First-principles data

Task: estimate the PET-OMAD-S (machine-learned potential) result for orthorhombic NiGe (space group Pnma) (+1.5% biaxial strain in the (001) plane).
Answer: energy relative to the unstrained cell 3.816 meV/atom and mean in-plane stress, positive in tension 3.008 GPa

Q: What does PBEsol give for an atomically thin sheet of ZrPtS2Se2 (biaxial in-plane strain ε = +1.6%)?
A: The energy relative to the unstrained cell is 4.612 meV/atom, the mean in-plane stress, positive in tension is 1.325 N/m and the hole mass (harmonic mean over directions) is 0.616 m_e.

Q: What does LAK give for Heusler TiFe2Sn (space group Fm-3m) ((001) biaxial strain, ε_∥ = +1%, ε_⊥ = 0)?
A: The energy relative to the unstrained cell is 4.057 meV/atom and the mean in-plane stress, positive in tension is 4.692 GPa.

Q: What does LDA give for 4H-Ge (space group P63/mmc) (+2% biaxial strain in the (0001) plane)?
A: The energy relative to the unstrained cell is 9.070 meV/atom and the mean in-plane stress, positive in tension is 3.121 GPa.

Task: estimate the PET-OMat-S (machine-learned potential) result for Ni2AgSn (space group Fm-3m) ((111) biaxial strain, ε_∥ = +2.4%, ε_⊥ = 0).
Answer: energy relative to the unstrained cell 15.00 meV/atom and mean in-plane stress, positive in tension 6.358 GPa

Q: What does PBE give for Ag3Zn3Ge2 (space group Pmm2) ((001) biaxial strain, ε_∥ = +2.4%, ε_⊥ = 0) (remark: doubtful)?
A: The energy relative to the unstrained cell is 8.941 meV/atom.

Task: estimate the PET-MAD-S 1.6 (machine-learned potential) result for ZrTi3O8 (space group C2/m) (-1% (001) biaxial strain).
Answer: energy relative to the unstrained cell 2.201 meV/atom and mean in-plane stress, positive in tension -3.151 GPa

Task: estimate the MACE-MPA-0+D3(BJ) (machine-learned potential) result for Ga3AsSb2 (space group I-4m2) (-2.4% uniaxial strain along [001]).
Answer: energy relative to the unstrained cell 2.003 meV/atom and uniaxial stress, positive in tension -0.979 GPa

Q: What does PET-OMAD-S+D3(BJ) (machine-learned potential) give for In2Ga4P5As (space group Cm) (-2.4% uniaxial strain along [100])?
A: The energy relative to the unstrained cell is 3.957 meV/atom and the uniaxial stress, positive in tension is -2.382 GPa.

Task: estimate the PET-OMAD-S (machine-learned potential) result for Sr3ZrSn2O9 (space group Cmmm) (-2% (010) biaxial strain).
Answer: energy relative to the unstrained cell 10.59 meV/atom and mean in-plane stress, positive in tension -6.447 GPa

Q: What does r²SCAN give for HfMoN2 (space group P-3m1) ((10-10) biaxial strain, ε_∥ = +1.6%, ε_⊥ = 0)?
A: The energy relative to the unstrained cell is 13.25 meV/atom and the mean in-plane stress, positive in tension is 11.70 GPa.

Q: What does MACE-MPA-0 (machine-learned potential) give for CaFeF4 (space group I4/mcm) ((001) biaxial strain, ε_∥ = +2.4%, ε_⊥ = 0)?
A: The energy relative to the unstrained cell is 6.257 meV/atom and the mean in-plane stress, positive in tension is 2.992 GPa.

Task: estimate the GFN1-xTB (tight binding) result for Ga2SiO5 (space group Pnma) (-1% (010) biaxial strain).
Answer: energy relative to the unstrained cell 1.419 meV/atom and mean in-plane stress, positive in tension -1.842 GPa

Q: What does SevenNet-0 (machine-learned potential) give for an atomically thin sheet of AgCrP2Se6 (+2.4% in-plane uniaxial strain perpendicular to the shortest lattice vector)?
A: The energy relative to the unstrained cell is 1.458 meV/atom and the uniaxial stress, positive in tension is 0.553 N/m.

Q: What does MACE-MPA-0 (machine-learned potential) give for W2MoN3 (space group P-6m2) (-2% axial strain in the [1-100] direction)?
A: The energy relative to the unstrained cell is 7.028 meV/atom and the uniaxial stress, positive in tension is -11.74 GPa.

Task: estimate the PBE result for FeZn13 (space group C2/m) (+1% (001) biaxial strain) (remark: doubtful).
Answer: energy relative to the unstrained cell 1.043 meV/atom